crystal, case, theory, remark, result
amorphous Si3N4 with 4.3 NH2 and 4.3 NH per nm², "etch step (*N)2(*NH)SiF + HF(g) → (*N)(*NH)SiF2 + *NH (HF breaking the Si-N back bond (to *N)), at the Si that starts bonded to F at 1.61, N at 1.70, N at 1.78 and N at 1.82 Å, whose 1.78 Å bond breaks, 1.16 nm² cell", transition-state theory on r2SCAN+rVV10, "this method missed its lab check on barriers; a higher saddle may lie on the way; a proton is already shared or passed in the adsorbed state; its edge-sharing tetrahedra may be unusually reactive; one patch of a glass that a learned potential made; one site of one small amorphous model; the surface is metastable, as it has a lower form", log base 10 of the per-second reaction rate constant of the adsorbed species at 25 °C -11.4; log base 10 of the per-second reaction rate constant of the adsorbed species at 250 °C -1.0; log base 10 of the per-second reaction rate constant of the adsorbed species at 600 °C 4.5
α-cristobalite SiO2(101) with a single-silanol density of 4.9 nm⁻², "reaction O-AlCl(OH)* + H2O → O-Al(OH)2* + HCl (co-reactant's ligand exchange; following O-H* + AlCl3 → O-AlCl2* + HCl and then O-AlCl2* + H2O → O-AlCl(OH)* + HCl; the grafted Al is bonded to one O and one OH of the surface), 1.63 nm² cell", transition-state theory on r2SCAN+rVV10, this method missed its lab check on barriers; a higher saddle may lie on the way; the products lie above the transition state, "base-10 log of the elementary-step rate constant, in s⁻¹, from the adsorbed initial state at 400 °C 5.3"